Calculated properties

Crystal & Symmetry & System & Theory & Remark & Result \\
\hline
β-Si3N4 & P63/m & interstitial N, charge -1, on the N site with 3 Si at 1.73 to 1.74 Å & r²SCAN & such values missed their lab check; the frozen core may make Si's shifts 10 to 20% too large & defect-induced change in the 2p binding energy of one silicon atom 4.0 Å from the center of the defect (initial-state model, relative to the perfect crystal) -0.76 eV \\
diamond cubic Si & Fd-3m & interstitial Sc, charge +3 & r²SCAN & such values missed their lab check; one k-point can split like atoms by about 0.3 eV; the frozen core may make Si's shifts 10 to 20% too large & initial-state Si 2p core-level binding-energy shift relative to the perfect crystal, averaged over 4 atoms 2.5 Å from the defect center 1.53 eV; initial-state Si 2p core-level binding-energy shift relative to the perfect crystal, averaged over 6 atoms 2.8 Å from the defect center 1.28 eV; initial-state Si 2p core-level binding-energy shift relative to the perfect crystal, averaged over 5 atoms 4.6 Å from the defect center 0.77 eV \\
zinc-blende GeSi & - & Zn interstitial (Zn_i), an ordered alloy, charge 0 & r²SCAN & such values missed their lab check; one k-point can split like atoms by about 0.3 eV; the frozen core may make Si's shifts 10 to 20% too large & initial-state Si 2p core-level binding-energy shift relative to the perfect crystal, averaged over 4 atoms 2.5 Å from the defect center 0.17 eV; initial-state Si 2p core-level binding-energy shift relative to the perfect crystal, averaged over 5 atoms 4.6 Å from the defect center 0.03 eV \\
α-quartz O2Si & - & pair made of substitutional B on the Si site and substitutional Ge on the Si site (B_Si–Ge_Si), charge -1 & r²SCAN & such values missed their lab check & defect-induced change in the 2p binding energy of one silicon atom 3.9 Å from the center of the defect (initial-state model, relative to the perfect crystal) -0.69 eV; defect-induced change in the 1s binding energy of one oxygen atom 4.3 Å from the center of the defect (initial-state model, relative to the perfect crystal) -0.86 eV; defect-induced change in the 2p binding energy of one silicon atom 4.4 Å from the center of the defect (initial-state model, relative to the perfect crystal) -0.67 eV \\
Si2N2O & Cmc21 & vacancy of Si, charge 0 & r²SCAN & such values missed their lab check; the frozen core may make Si's shifts 10 to 20% too large & defect-induced change in the 2p binding energy of one silicon atom 3.8 Å from the center of the defect (initial-state model, relative to the perfect crystal) -1.53 eV \\
4H-SiC & P63mc & Cl on C's site next to a vacancy of Si, 4H polytype, charge -1, on the Si site with 4 C at 1.88 to 1.89 Å and the C site with 4 Si at 1.88 to 1.90 Å & r²SCAN & such values missed their lab check; the frozen core may make Si's shifts 10 to 20% too large & initial-state Si 2p BE shift vs. pristine bulk (one atom at 2.7 Å from the defect center, lower-valued of 2 distinct environments there) 0.56 eV; initial-state Si 2p core-level binding energy shift relative to the pristine crystal, averaged over 2 atoms at 2.7 Å from the defect center (higher value of 2 inequivalent site types at that distance) 0.67 eV; mean initial-state Si 2p binding energy shift from the pristine crystal for 3 atoms at 3.2 Å from the defect centre, 3rd highest in value of 3 inequivalent sets there -0.88 eV; initial-state Si 2p core-level binding energy shift relative to the pristine crystal for an atom 3.2 Å from the defect center (2nd highest value among 3 inequivalent site types at that distance) -0.84 eV; Si 2p E_B(defective) − E_B(pristine), initial state only, 2-atom average for the highest-valued of 3 kinds of site at 3.2 Å from the defect centre -0.78 eV; silicon 2p initial-state chemical shift in binding energy, referenced to the perfect lattice and averaged over the 2 atoms in the lower-valued of 2 distinct sets lying 3.7 Å from the centre of the defect -0.94 eV \\